DFT results

| Formula | System | Method | Remark | net Mo deposition per ALD cycle at 300 °C [atoms/nm²] | net Mo deposition per ALD cycle at 400 °C [atoms/nm²] |
|---|---|---|---|---|---|
| three-step thermal ALD of Mo on the Mo(110) surface with sequential Mo(CO)6, O3 and H2 exposures | doses: 10 Pa for 2 s then 100 Pa for 10 s then 100 Pa for 10 s, with 5 s purges | a mean-field microkinetic model on optB88-vdW//rev-vdW-DF2 (worse than guessing on published processes) | this model missed its lab check; the model has no sink for the precursor's carbon, so any that stays limits growth; saturation is unsure, as dense layers rebuild the surface; unlimited, CVD-like growth from an endless supply of gas, with solid C favoured | 90000 | 91000 |